Calculations on the intermediate that forms when the F⁻ ion cleaves the Ge–O bond of an aqueous Ge(OH)3-OGe(OH)3 cluster representing GeO2 (6 further explicit waters, etchant at 1 mol/L, associative path; at this point: adduct) with B3LYP-D4/C-PCM yield an internuclear distance of the scissile Ge–O bond to the leaving group of 1.860 angstrom, a new-bond length d(Ge–F) of 1.884 angstrom and an angle θ between the newly formed bond and the bond to the leaving group (LG) of 179 °.
Calculations on the first transition state in the aqueous cleavage of the Ge-O bond of Ge(OH)3-OSiH3 (a cluster model of SiGe's oxide) by water (1 further explicit water, in pure water, associative path; at this point: Ge-O forms) with B3LYP-D4/C-PCM yield an internuclear distance of the scissile Ge–O bond to the leaving group of 1.780 angstrom, a magnitude of the imaginary vibrational frequency of 65 1/cm, a r(Ge–O, forming) of 2.705 angstrom and an angle of the bond being formed to the leaving-group bond of 175 °.
Calculations on the first intermediate in the aqueous cleavage of the Ge-O bond of Ge(OH)-OGeOH (a cluster model of GeO) by HF (3 further explicit waters, etchant at 1 mol/L, associative path; at this point: adduct) with B3LYP-D4/C-PCM yield an internuclear distance of the scissile Ge–O bond to the leaving group of 1.888 angstrom, a new-bond length d(Ge–F) of 1.861 angstrom and an angle θ between the newly formed bond and the bond to the leaving group (LG) of 93 °.
Calculations on the first transition state for acid hydrolysis with H3O⁺ of the GeO2 cluster model Ge(OH)3-OGe(OH)3 at its Ge-O bond, in water (2 further explicit waters, etchant at 1 mol/L, associative path; at this point: Ge-O forms) with B3LYP-D4/C-PCM yield an internuclear distance of the scissile Ge–O bond to the leaving group of 1.780 angstrom, a magnitude of the imaginary vibrational frequency of 77 1/cm, a r(Ge–O, forming) of 2.383 angstrom and an angle of the bond being formed to the leaving-group bond of 86 °.
Calculations on the second transition state in the aqueous cleavage of the Ge-O bond of Ge(OH)F2-OSiH3 (a cluster model of SiGe's oxide) by HF2⁻ (3 further explicit waters, etchant at 1 mol/L, associative path; at this point: Ge-F forms and H transfer) with B3LYP-D4/C-PCM yield an internuclear distance of the scissile Ge–O bond to the leaving group of 1.820 angstrom, a magnitude of the imaginary vibrational frequency of 84 1/cm, a r(Ge–F, forming) of 2.586 angstrom and an angle of the bond being formed to the leaving-group bond of 77 °.